First-principles data

compound, symmetry, method, m*_DOS (electrons) [mₑ], CB effective density of states at room temperature [cm^-3], energy separation to the next conduction band of the same spin [eV], spin splitting between the conduction band edges [eV], hole DOS effective mass [mₑ], effective valence band density of states (300 K) [cm^-3]
cesium niobium fluoride (Cs3NbF6), P-1, r²SCAN, 13, 1.2e+21, 0.63, 0.68, 21, 2.5e+21